DFT results

HSE run on SiO2-covered Si(001) (model #2), Si atom (bonded to 1 H at 1.59 Å and 3 Si at 2.32 to 2.36 Å; bonded to the added H; 6.3 Å into the Si from the interface) at interstitial H (charge +1; 7.3 Å into the Si from the interface) in a stack (remark: one small model of the interface) finished: ground-state intrinsic atomic orbital (IAO) charge on the silicon atom = 0.22 e